Formula  Symmetry  System  Method  Result  measured
wurtzite cadmium sulfide  -  -  PBE+rVV10L  theoretical band gap 1.07 eV  band gap = 2.4 eV (bulk)
MnFe2Co  R-3m  -2% uniaxial strain along [11-20]  MEAM (force field)  mean atomic volume 11.7 Å³/atom  -
hexagonal ordered AlSe0.5S0.5  P-6m2, hexagonal  -  PBE+D3(BJ)  lowest Γ-point phonon frequency excluding acoustic modes (imaginary reported as negative) 24.47 cm^-1; mean clamped-ion dielectric constant 6.351; directionally averaged long-wavelength refractive index 2.520; ne − no -0.336  -
trigonal HfZrSnO6  P3m1, trigonal  -  MACE-MPA-0 (machine-learned potential)  Voigt–Reuss–Hill shear modulus 94.28 GPa; VRH Young's modulus 250.4 GPa; C11 374.6 GPa; C12 156.2 GPa; C13 208.4 GPa; C33 289.1 GPa  -